Computed values

Crystal & Symmetry & Case & Theory & Remark & Result \\
\hline
ThRhAl & P-62m, no. 189 & - & SevenNet-0 (machine-learned potential) & - & lowest optical-branch frequency at the BZ center (negative for an imaginary mode) 51.26 cm⁻¹ \\
InAlSbAs & P3m1, no. 156 & (11-20) facet, 6.6 Å thick film & PBEsol0 & - & theoretical minimum direct band gap 2.303 eV \\
TiSnS3Se & P3m1 & neutral S vacancy (site 1 of 3), 24-atom cell, from the pure elements & PBE+D3(BJ) & - & formation energy 2.49 eV \\
TeSe5 & P1, no. 1 & point defect P_Se (site 1 of 5), 1 out of 25 & GGA-PBE & - & cell parameter a 4.507 Å; lattice parameter b 6.692 Å; unit cell dimension c 6.811 Å; avg. dopant–NN distance (2 neighbors) 2.302 Å; volumetric strain based on volume per atom -3.092 % \\
ZnGeSb2 & P-4m2, no. 115 & - & GGA-PBE & - & average DOS within approximately ±0.4 eV of the Fermi level 0.409 states/eV per atom \\
Cd2HgTe3 & I-4m2, no. 119 & neutral point defect V_Hg, 30-atom supercell & GGA-PBEsol & - & theoretical largest Eg near the Fermi energy 0.350 eV; theoretical ε(lowest unoccupied) − ε(highest occupied) 0.000 eV \\
MnAs & Pnma, no. 62 & (100) facet, 5.4 Å thick film & PET-OMat-S (machine-learned potential) & - & surface energy σ 1.55 J m⁻² \\
Zr3S2Se4 & P-3m1, no. 164 & neutral point defect Se_S, 36 atoms per supercell, pure elements as reference & r2SCAN+D3(BJ) & - & formation energy 0.47 eV \\
ordered W0.25Mo0.75S2 & Pmm2, no. 25 & neutral point defect W_Mo (site 2 of 3), 24 atoms per supercell, pure elements as reference & LDA & doubtful: it includes the strain energy of another functional's geometry & formation energy 0.16 eV \\
Co3Pt & Pm-3m, no. 221 & (111) facet, 4.2 Å thick film & GGA-PBEsol & - & magnetization M 1.42 Bohr magnetons per atom \\
Sb2Se3 & Pnma & sheet, 1 layer & PET-OMat-S+D3(BJ) (machine-learned potential) & - & cleavage energy 0.53 J m⁻² \\
CdSe & - & (110) slab, approx. thickness 9 Å, Te instead of the outermost Se & LDA & - & theoretical minimum direct band gap 1.042 eV \\
WTa2 & Fmmm, no. 69 & (010) facet, 4.6 Å thick film & EAM (force field) & - & surface energy σ 2.14 J m⁻² \\
PaBr4 & I41/amd & (101) surface, 5.9 Å film & GGA-PBEsol & - & maximum local spin moment 0.880 μ_B \\
Sb3GaSe3STe2 & Cm, no. 8 & - & rev-vdW-DF2 & - & mixing enthalpy with respect to Cm Sb3GaSe4Te2 and Cm Sb3GaS4Te2 3.248 meV per atom \\
Be2GaTi3 & P-3m1, no. 164 & - & GGA-PBE & doubtful: it includes the strain energy of another functional's geometry & ΔHf -0.19 eV atom⁻¹ \\
Hf4TaS6Te4 & P-3m1, no. 164 & neutral point defect Te_i, 45-atom supercell & r2SCAN+D3(BJ) & - & average DOS within approximately ±0.4 eV of the Fermi level 0.389 states/eV per atom \\
TiPtSi & F-43m, no. 216 & neutral point defect Ti_Pt, 24-atom supercell & WC & doubtful & net magnetic moment of the simulation cell (spin only) 4 μ_B \\
SnHfSiO6 & P2, no. 3 & - & MACE-MPA-0 (machine-learned potential) & doubtful: the cell and its end members may not have kept one structure & mixing enthalpy with respect to C222 SnSi2O6 and C222 SnHf2O6 12.56 meV per atom \\
fcc Ti & - & (111) facet, 9.5 Å thick film & vdW-DF-cx & - & average DOS within approximately ±0.2 eV of the Fermi level 2.009 states/eV per atom \\
In3Ga2P5 & I-4m2 & - & GGA-PBE & doubtful & static dielectric constant κ 14.8 \\
CaMgNi4O8 & I-4 & - & r2SCAN0 & - & theoretical bandgap energy 2.83 eV \\
Zn2ZrTiO6 & C2/m & - & GGA-PBEsol & - & ΔHf -2.52 eV atom⁻¹ \\
β-Sn3N4 & P63/m & Ge substituting for N (site 2 of 2), 1 in 16 & GGA-PBE & - & theoretical ε(lowest unoccupied) − ε(highest occupied) 0.000 eV \\
LiGaTe2 & R3m, no. 160 & (11-20) facet, 8.7 Å thick film & GGA-PBEsol & - & surface energy σ 0.20 J m⁻² \\
B4SbAs3 & P-43m & - & PET-OMAD-S (machine-learned potential) & - & G_VRH 95.11 GPa; aggregate Young's modulus Y (VRH) 226.5 GPa; mixing enthalpy with respect to F-43m BSb and F-43m BAs 44.39 meV per atom; νH 0.191; empirically estimated Vickers hardness 14.36 GPa; longitudinal wave speed cL in a polycrystal 6.707 km s⁻¹ \\
ordered W0.5Mo0.5S2 & P-6m2, no. 187 & point defect Fe_Mo, 1 out of 4 & SevenNet-0+D3(BJ) (machine-learned potential) & - & energy of substitution 2.53 eV \\
Co & Fm-3m, no. 225 & neutral point defect H_i, 27-atom supercell & LDA & - & max. displacement of host atoms 0.038 Å \\
zincblende CdTe & - & (110) facet, 11.7 Å thick film & r²SCAN & doubtful: it includes the strain energy of another functional's geometry & surface energy σ 0.28 J m⁻² \\
ordered Sc0.5In0.5N & R-3m, no. 166 & - & HSE & - & theoretical minimum direct band gap 2.429 eV \\
TiPtS2Se2 & P-3m1, no. 164 & point defect Fe_Pt, 1 out of 4 & vdW-DF-C09 & doubtful: it includes the strain energy of another functional's geometry & energy of substitution 0.14 eV \\
K5Te3 & P-1 & Bi substituting for Te (10-fold site), 1 in 12 & GGA-PBE & doubtful: the moment doesn't fit the electron count, so bands are partly filled on this k-mesh & net magnetic moment of the simulation cell (spin only) 2 μ_B; maximum local spin moment 0.889 μ_B \\